Formula & Space group & Theory & Result \\
\hline
triclinic KCrVO$_6$ & P$\bar{1}$, No. 2 & r2SCAN+U & density 3.06 g/cc; energy relative to the most stable decomposition products 54 meV/atom \\
ZrAu & Pm-3m & PBE & density 11.86 g/cc; energy relative to the most stable decomposition products 85 meV/atom; cohesive energy 5.10 eV atom⁻¹; electronic DOS g(E$_F$) 1.44 per eV per atom \\
tetragonal CeReSi & P4/nmm, No. 129 & PBE & density 9.58 g/cc; energy relative to the most stable decomposition products 86 meV/atom; cohesive energy 6.01 eV atom⁻¹; electronic DOS g(E$_F$) 1.54 per eV per atom \\
orthorhombic BaY$_2$NiO$_5$ & Immm, No. 71 & r2SCAN+U & density 6.11 g/cc; energy relative to the most stable decomposition products 0 meV/atom \\